Task: estimate the HSE06 result for 1T-PdSe2 (space group #164) (sheared by +1.2% between the [0001] and [1-100] axes).
Answer: theoretical VBM–CBM gap 0.0 eV
When PdSe2 (orthorhombic, Pbca) is measured, the band gap is 0.4 eV (polycrystal, thermal gap, p-type).

Q: What does HISS+SOC give for Ag2Sn5 (space group C2/m) (on the lattice of Ag2In5)?
A: The theoretical VBM–CBM gap is 0.0 eV.

Q: What does r²SCAN0 give for HfZr3S6Se2 (space group P3m1)?
A: The theoretical VBM–CBM gap is 1.8 eV.

Task: estimate the BLYP result for NiSe2 (space group #12) (biaxially strained by +1.2% in the (001) plane).
Answer: theoretical VBM–CBM gap 0.0 eV